Ag4La3Sn4 (Immm, #71) / r²SCAN / calculated band gap 0.0 eV
CaLi2O6Os (P2_1/c, #14) / HSE / calculated band gap 2.0 eV